Simulation summary

RPBE + transition-state theory with a kT/h prefactor run on O vacancy in the interface region of SiO₂ on Si(001), model 2, 1.4 Å into the Si from interface 1, total charge 0, reaction: Si-Si + H2S → Si-SH + H-Si (remark: one path at one site in one model; may include a change elsewhere in the stack; not checked against measurements) finished: common logarithm of the forward rate coefficient in s⁻¹, with zero-point correction, at 125 °C = 1.2, common logarithm of the forward rate coefficient in s⁻¹, with zero-point correction, at 400 °C = 6.2, zero-point-corrected log10 of the reverse reaction rate in s⁻¹ at 125 °C = -5.5, zero-point-corrected log10 of the reverse reaction rate in s⁻¹ at 400 °C = 2.2
LAK ΔSCF on r²SCAN geometries run on amorphous indium gallium oxide with an atomic In:Ga ratio of 1:5, In atom (with a share of the trapped electrons; neighbours O at 2.16, 2.19, 2.48 and 2.56 Å; nearest metal Ga at 2.61 Å; 1.82 Å from the defect) at an O vacancy with one H 3.2 Å away (charge -1; as H on metal; the missing O was bonded to 3 Ga; the metals nearest to the vacant site are Ga at 1.6 Å, In at 1.8 Å, Ga at 2.1 Å, Ga at 3.1 Å and Ga at 3.4 Å) (remark: not checked against measurements; a learned potential made the glass; metals trap two of the electrons, and in HSE06 such forms are almost never as stable as charge +1; without the cell's charged background, about 0.2 eV higher per unit of positive charge) finished: ΔBE(In 3d) relative to the In mean in the defect-free film = -0.59 eV
HSE06-D3(BJ)//r²SCAN+rVV10 run on clean GaAs (110), reaction PH2C(CH3)3(g) → PHC(CH3)3* + H* (dissociative adsorption; PHC(CH3)3 goes to the Ga atom and H to the As atom) at two bonded surface atoms (bare Ga and bare As), 1.35 nm² slab cell (remark: r2SCAN+rVV10 missed its lab check on barriers) finished: barrier height referenced to the adsorbed state = 1.54 eV, apparent barrier referenced to separated reactants = 0.12 eV, ΔE‡_rev = 0.94 eV
r²SCAN+rVV10 run on MeOH adsorbed on bare diamond(100), with symmetric dimers (2×1), coverage 0.99 per nm², intact (remark: a lower magnetic state wasn't used; at best metastable, as a reacted form is lower in r2SCAN+rVV10) finished: smallest interatomic distance between non-bonded adsorbate O and surface C atoms = 2.73 Å, largest Δr(C–H) upon adsorption = 0.009 Å, largest Δr(C–O) upon adsorption = 0.005 Å, largest Δr(O–H) upon adsorption = 0.003 Å